DFT results

r2SCAN with semicore states predicts that an O atom (bonded to 4 Zn at 1.88 to 2.26 Å) in amorphous multicomponent oxide with In, Ga and Zn cations in a mole ratio of 5:1:6 (quenched, defect-free, sample ID 5) (remark: such values missed their lab check; a learned potential made the glass) has a nuclear quadrupole coupling constant C_Q of ¹⁷O of 2.40 MHz.